Calculated properties

| crystal | space group | system | functional | remark | result |
|---|---|---|---|---|---|
| GaNi2Y | P6_3/mmc | - | HSE06 | - | mean density of states in a window of roughly ±0.2 eV centred on EF 0.408 states/eV per atom |
| Ru4PdGa5 | P4/mmm | - | r²SCAN+SOC | - | mean density of states in a window of roughly ±0.2 eV centred on EF 0.626 states/eV per atom |
| RbKZnSe | F-43m | on the lattice of RbKZnTe | DD-r²SCANH | - | computed band-gap energy 2.76 eV |
| Ba3AlO4F | I4/mcm | - | PBEsol | - | orientationally averaged effective hole mass (harmonic average) 1.836 mₑ |
| GdSH | P4/nmm | pressure: 6 GPa | r²SCAN+SOC | - | net spin moment 2.33 μ_B/atom |
| C8H18N2O4 | C2/m | pressure: 6 GPa | rVV10 | - | lowest zone-centre optic mode frequency (negative when imaginary) -96.91 cm⁻¹ |
| HfLa2CaO6 | P-6m2 | - | r2SCAN | - | threshold energy for strong absorption (10 per micrometer) 5.064 eV; R at 589 nm 12.28 %; refractive index at 589 nm 2.079; 589 nm extinction coefficient 0.015; refractive index at 193 nm 2.582; 193 nm extinction coefficient 0.988 |
| VHf6Sb2 | P-62m | - | PBEsol+DMFT | - | largest lasting magnetic moment of any d shell in the paramagnetic regime 0.277 μB; largest instantaneous d-electron local moment 1.888 μB; quasiparticle mass enhancement 1.071 |
| InFeHf2 | P4/mmm | - | SCAN | - | mean density of states in a window of roughly ±0.2 eV centred on EF 0.778 states/eV per atom |
| YFeIrSi2 | I-4m2 | - | MACE-MPA-0 (machine-learned potential) | - | G_VRH 83.98 GPa; Young's modulus (Voigt–Reuss–Hill average) 213.9 GPa; elastic stiffness constant C11 260.1 GPa; elastic stiffness constant C12 96.26 GPa; elastic stiffness constant C13 110.4 GPa; elastic stiffness constant C33 262.5 GPa |
| SnCo4U | F-43m | - | r2SCAN | - | cell volume per atom 13.6 Å3/atom |
| AgCrTi2 | P4/mmm | - | MACE-MPA-0 (machine-learned potential) | doubtful: it relaxed to a cell whose proportions differ from the given one's by over 8% | G_VRH 37.92 GPa; Young's modulus (Voigt–Reuss–Hill average) 102.0 GPa; elastic stiffness constant C11 177.9 GPa; elastic stiffness constant C12 45.32 GPa; elastic stiffness constant C13 94.65 GPa; elastic stiffness constant C33 165.1 GPa |